Task: estimate the DFT-r2SCAN result for wurtzite cadmium telluride.
Answer: minimum optical phonon frequency ω_min at the Γ point (imaginary modes negative) 28.31 cm-1

Task: estimate the QSGW result for KZnSb (space group P-6m2).
Answer: calculated minimum direct band gap 1.730 eV